DFT-r2SCAN predicts that the (011) surface of TiTa3Pt8 in Amm2 has a surface energy of 2.2 J/m2. r2SCAN+rVV10 gives an orthorhombic NaCuSnTe₂(102) slab in Pnma, #62 a surface energy of 0.3 J/m2. DFT-r2SCAN gives a tetragonal KPtGa₆(001) slab in P4/nmm, #129 a surface energy of 0.7 J/m2. DFT-r2SCAN predicts that a hexagonal chromium dinitride(0001) slab in P6₃/mmc, #194 (no spin) has a surface energy of 3.2 J/m2. DFT-r2SCAN gives an orthorhombic Ni₂PtGa₃(013) slab in P2₁2₁2₁, #19 (no spin) a surface energy of 1.6 J/m2. DFT-PBEsol predicts that the (001) surface of W2AlGeB2 in Amm2 has a surface energy of 0.9 J/m2. DFT-r2SCAN predicts that an orthorhombic VCoP(013) slab in Pnma, #62 has a surface energy of 2.4 J/m2. DFT-r2SCAN predicts that a triclinic PdHf₇O₁₆(201) slab in P1, #1 has a surface energy of 1.4 J/m2. DFT-r2SCAN predicts that a monoclinic Ag₂MgSiSe₃S(111̄) slab in Cm, #8 (remark: perhaps lowered by a distortion) has a surface energy of 0.4 J/m2. DFT-r2SCAN predicts that a rhombohedral NaSr₃SbO₆(101̄1) slab in R3̄c, #167 (remark: may be polar) has a surface energy of 1.2 J/m2. r2SCAN+rVV10 predicts that a monoclinic NiTe₃(111) slab in C2/m, #12 (no spin) (remark: perhaps lowered by a distortion) has a surface energy of 0.3 J/m2. DFT-r2SCAN gives a tetragonal Y₂MgCu₂(221) slab in P4/mbm, #127 a surface energy of 1.2 J/m2. DFT-r2SCAN predicts that the (101) surface of Rb3Sc8S12 in C2/m has a surface energy of 0.4 J/m2. r2SCAN+rVV10 gives a monoclinic CdBe₃Se₄(001) slab in P2₁, #4 a surface energy of 0.6 J/m2. DFT-r2SCAN gives the (101) surface of NaZr2N3 in I4/mmm a surface energy of 1.1 J/m2. DFT-r2SCAN predicts that a hexagonal ScFe₃Si₂(213̄0) slab in P6/mmm, #191 has a surface energy of 2.3 J/m2.